KC (I41/acd) by DFT-LDA => Hill-averaged shear modulus G_H 9.57 GPa, E_Hill 25.59 GPa, elastic stiffness coefficient c11 37.59 GPa, elastic stiffness coefficient c12 21.14 GPa, elastic stiffness coefficient c13 18.47 GPa
Pd5NiGe3 (Amm2, No. 38) by MACE-MPA-0 (machine-learned potential) => Hill-averaged shear modulus G_H 39.38 GPa, E_Hill 108.6 GPa, Voigt-Reuss-Hill Poisson ratio ν_VRH 0.378, aggregate compressional wave velocity V_P 4.492 km s⁻¹, transverse elastic wave velocity in the polycrystal 1.987 km s⁻¹, elastic Debye temperature θ_D 271.0 K
MgBr2 (R-3m, No. 166), on the lattice of MgCl2 by PBE+D3(BJ) => Hill-averaged shear modulus G_H 25.24 GPa, E_Hill 65.73 GPa, elastic stiffness coefficient c11 100.6 GPa, elastic stiffness coefficient c12 39.45 GPa, elastic stiffness coefficient c13 33.44 GPa
AgCo3 (Pmmm, No. 47) by PET-OMat-S (machine-learned potential) => Hill-averaged shear modulus G_H 60.01 GPa, E_Hill 157.9 GPa, Voigt-Reuss-Hill Poisson ratio ν_VRH 0.316, aggregate compressional wave velocity V_P 4.902 km s⁻¹, transverse elastic wave velocity in the polycrystal 2.543 km s⁻¹, elastic Debye temperature θ_D 362.9 K
RuCo2NiSi8 (P4/mmm, No. 123) by GFN1-xTB (tight binding) (remark: doubtful: it relaxed to a cell whose proportions differ from the given one's by over 8%) => Hill-averaged shear modulus G_H 29.97 GPa, E_Hill 83.59 GPa, elastic stiffness coefficient c11 189.7 GPa, elastic stiffness coefficient c12 112.9 GPa, elastic stiffness coefficient c13 127.6 GPa, elastic stiffness coefficient c33 126.8 GPa
GeSi4C5 (P3m1, No. 156) by PET-OMat-S (machine-learned potential) => Hill-averaged shear modulus G_H 174.4 GPa, E_Hill 405.5 GPa, elastic stiffness coefficient c11 460.6 GPa, elastic stiffness coefficient c12 91.77 GPa, elastic stiffness coefficient c13 48.97 GPa, elastic stiffness coefficient c33 503.4 GPa
MgZn3S2Te2 (P3m1, No. 156) by PET-OMAD-S (machine-learned potential) => Hill-averaged shear modulus G_H 22.82 GPa, E_Hill 60.10 GPa, elastic stiffness coefficient c11 87.34 GPa, elastic stiffness coefficient c12 42.95 GPa, elastic stiffness coefficient c13 33.79 GPa, elastic stiffness coefficient c33 96.56 GPa
antifluorite Mg2Pb by DFT (PBEsol) => Hill-averaged shear modulus G_H 24.53 GPa, E_Hill 61.04 GPa, elastic stiffness coefficient c11 67.81 GPa, elastic stiffness coefficient c12 25.69 GPa, elastic stiffness coefficient c44 27.17 GPa, Voigt-Reuss-Hill Poisson ratio ν_VRH 0.244 [lab value: shear modulus = 28.3 GPa, Young's modulus = 68.2 GPa, C11 = 71.7 GPa, C12 = 22.1 GPa, C44 = 30.9 GPa, Poisson's ratio = 0.21]
Heusler VFe2Al by PET-OMat-S (machine-learned potential) => Hill-averaged shear modulus G_H 133.9 GPa, E_Hill 332.7 GPa, Voigt-Reuss-Hill Poisson ratio ν_VRH 0.243, aggregate compressional wave velocity V_P 7.615 km s⁻¹, transverse elastic wave velocity in the polycrystal 4.439 km s⁻¹, elastic Debye temperature θ_D 647.9 K
Ge2ZrTiO6 (R3m, No. 160) by SevenNet-0 (machine-learned potential) => Hill-averaged shear modulus G_H 27.85 GPa, E_Hill 75.76 GPa, elastic stiffness coefficient c11 176.3 GPa, elastic stiffness coefficient c12 100.5 GPa, elastic stiffness coefficient c13 49.63 GPa, elastic stiffness coefficient c33 108.4 GPa
SnSi2Ge3 (C222, No. 21) by GFN1-xTB (tight binding) => Hill-averaged shear modulus G_H 31.86 GPa, E_Hill 83.55 GPa
Ba2SrHf3O9 (P4/mmm, No. 123) by SevenNet-l3i5 (machine-learned potential) => Hill-averaged shear modulus G_H 96.99 GPa, E_Hill 242.0 GPa, Voigt-Reuss-Hill Poisson ratio ν_VRH 0.247, aggregate compressional wave velocity V_P 6.055 km s⁻¹, transverse elastic wave velocity in the polycrystal 3.508 km s⁻¹, elastic Debye temperature θ_D 473.9 K
Ru2GeSi (Fm-3m, No. 225) by SevenNet-l3i5 (machine-learned potential) => Hill-averaged shear modulus G_H 31.00 GPa, E_Hill 89.29 GPa, elastic stiffness coefficient c11 316.4 GPa, elastic stiffness coefficient c12 213.9 GPa, elastic stiffness coefficient c44 21.88 GPa, Voigt-Reuss-Hill Poisson ratio ν_VRH 0.440
wurtzite AlAs (P63mc, No. 186), on the lattice of GaAs by PET-OMAD-S (machine-learned potential) => Hill-averaged shear modulus G_H 34.94 GPa, E_Hill 90.31 GPa, elastic stiffness coefficient c11 123.7 GPa, elastic stiffness coefficient c12 55.26 GPa, elastic stiffness coefficient c13 37.33 GPa, elastic stiffness coefficient c33 144.8 GPa [lab value: unstrained AlAs (F-43m): shear modulus = 42.4 GPa, Young's modulus = 116 GPa]
VMoC2 (P4/mmm) by MACE-MPA-0 (machine-learned potential) => Hill-averaged shear modulus G_H 165.0 GPa, E_Hill 427.8 GPa, elastic stiffness coefficient c11 566.7 GPa, elastic stiffness coefficient c12 295.0 GPa, elastic stiffness coefficient c13 188.0 GPa, elastic stiffness coefficient c33 670.6 GPa
Cd3MgS3Se (R3m, No. 160) by PET-OMAD-S (machine-learned potential) => Hill-averaged shear modulus G_H 15.90 GPa, E_Hill 43.61 GPa, elastic stiffness coefficient c11 82.50 GPa, elastic stiffness coefficient c12 45.88 GPa, elastic stiffness coefficient c13 40.97 GPa, elastic stiffness coefficient c33 88.81 GPa
GeTi2O6 (C2, No. 5) by SevenNet-l3i5 (machine-learned potential) => Hill-averaged shear modulus G_H 16.25 GPa, E_Hill 36.05 GPa, Voigt-Reuss-Hill Poisson ratio ν_VRH 0.109, aggregate compressional wave velocity V_P 3.742 km s⁻¹, transverse elastic wave velocity in the polycrystal 2.479 km s⁻¹, elastic Debye temperature θ_D 305.6 K
GePN3 (Amm2, No. 38) by MACE-MPA-0 (machine-learned potential) => Hill-averaged shear modulus G_H 105.2 GPa, E_Hill 262.4 GPa, Voigt-Reuss-Hill Poisson ratio ν_VRH 0.247, aggregate compressional wave velocity V_P 8.898 km s⁻¹, transverse elastic wave velocity in the polycrystal 5.157 km s⁻¹, elastic Debye temperature θ_D 739.6 K
Th2Cu (I4/mcm, No. 140) by MACE-MPA-0 (machine-learned potential) => Hill-averaged shear modulus G_H 21.72 GPa, E_Hill 58.71 GPa, elastic stiffness coefficient c11 93.79 GPa, elastic stiffness coefficient c12 65.60 GPa, elastic stiffness coefficient c13 49.25 GPa, elastic stiffness coefficient c33 83.70 GPa
SiSn (R-3m) by MACE-MPA-0 (machine-learned potential) => Hill-averaged shear modulus G_H 17.87 GPa, E_Hill 48.32 GPa, elastic stiffness coefficient c11 65.98 GPa, elastic stiffness coefficient c12 36.85 GPa, elastic stiffness coefficient c13 46.79 GPa, elastic stiffness coefficient c33 125.8 GPa
cubic CdSe (F-43m, No. 216) by DFT (PBEsol) => Hill-averaged shear modulus G_H 15.36 GPa, E_Hill 41.96 GPa, elastic stiffness coefficient c11 63.71 GPa, elastic stiffness coefficient c12 46.26 GPa, elastic stiffness coefficient c44 22.43 GPa [lab value: CdSe (F-43m): Young's modulus = 53 GPa (film, on GaSb (211)B substrate, nanoindentation); CdSe (P63mc): shear modulus = 15.3 GPa]
K2TaBiO6 (P4/mmm, No. 123) by PET-OMat-S (machine-learned potential) => Hill-averaged shear modulus G_H 90.67 GPa, E_Hill 215.7 GPa
Mg2PCl (P-6m2, No. 187) by PET-OMat-S (machine-learned potential) => Hill-averaged shear modulus G_H 16.14 GPa, E_Hill 43.67 GPa, Voigt-Reuss-Hill Poisson ratio ν_VRH 0.353
TaTi2CN2 (P3m1, No. 156) by MACE-MPA-0 (machine-learned potential) => Hill-averaged shear modulus G_H 88.90 GPa, E_Hill 240.9 GPa, elastic stiffness coefficient c11 495.8 GPa, elastic stiffness coefficient c12 181.4 GPa, elastic stiffness coefficient c13 128.7 GPa, elastic stiffness coefficient c33 623.9 GPa
BaCdF4 (R-3m, No. 166) by DFT (PBEsol) => Hill-averaged shear modulus G_H 12.83 GPa, E_Hill 36.51 GPa, elastic stiffness coefficient c11 86.88 GPa, elastic stiffness coefficient c12 77.40 GPa, elastic stiffness coefficient c13 66.41 GPa
rock salt MgS (Fm-3m, No. 225) by DFT (PBEsol) => Hill-averaged shear modulus G_H 54.97 GPa, E_Hill 133.8 GPa, elastic stiffness coefficient c11 153.6 GPa, elastic stiffness coefficient c12 41.36 GPa, elastic stiffness coefficient c44 54.23 GPa
Mg5ZnO6 (P4/mmm, No. 123) by MACE-MPA-0 (machine-learned potential) => Hill-averaged shear modulus G_H 102.7 GPa, E_Hill 251.5 GPa, elastic stiffness coefficient c11 304.3 GPa, elastic stiffness coefficient c12 53.76 GPa, elastic stiffness coefficient c13 100.4 GPa, elastic stiffness coefficient c33 253.0 GPa
Li6GeWS8 (P-42m, No. 111) by DFT (PBE) => Hill-averaged shear modulus G_H 4.42 GPa, E_Hill 11.47 GPa, elastic stiffness coefficient c11 27.00 GPa, elastic stiffness coefficient c12 2.85 GPa, elastic stiffness coefficient c13 1.85 GPa, elastic stiffness coefficient c33 19.49 GPa
cubic Ag2O by DFT (PBE) => Hill-averaged shear modulus G_H 1.50 GPa, E_Hill 4.46 GPa, elastic stiffness coefficient c11 73.22 GPa, elastic stiffness coefficient c12 68.83 GPa, elastic stiffness coefficient c44 1.15 GPa
WCoNi2 (F-43m, No. 216) by EAM (force field) => Hill-averaged shear modulus G_H 35.70 GPa, E_Hill 100.8 GPa, elastic stiffness coefficient c11 192.1 GPa, elastic stiffness coefficient c12 187.0 GPa, elastic stiffness coefficient c44 107.2 GPa, Voigt-Reuss-Hill Poisson ratio ν_VRH 0.411
Pd4GeSi3 (R3, No. 146) by SevenNet-l3i5 (machine-learned potential) => Hill-averaged shear modulus G_H 13.40 GPa, E_Hill 39.18 GPa, elastic stiffness coefficient c11 206.9 GPa, elastic stiffness coefficient c12 167.1 GPa, elastic stiffness coefficient c13 156.2 GPa, elastic stiffness coefficient c33 181.2 GPa
TiMoN2 (P3m1) by PET-OMat-S (machine-learned potential) => Hill-averaged shear modulus G_H 18.51 GPa, E_Hill 53.98 GPa, elastic stiffness coefficient c11 245.6 GPa, elastic stiffness coefficient c12 160.9 GPa, elastic stiffness coefficient c13 199.7 GPa, elastic stiffness coefficient c33 416.0 GPa